Computed values

| crystal | space group | method | formation energy per atom [eV atom⁻¹] |
|---|---|---|---|
| Se1 Te3 Zn4 | P-43m | DFT (r2SCAN) | -0.62 |
| Cd3O2(TeO3) | P-1 | r2SCAN+rVV10 | -1.22 |
| GeV2S5 | C222 | r2SCAN+rVV10 | -0.88 |
| I1 N1 Sn2 | C2/c | r2SCAN+rVV10 | -0.11 |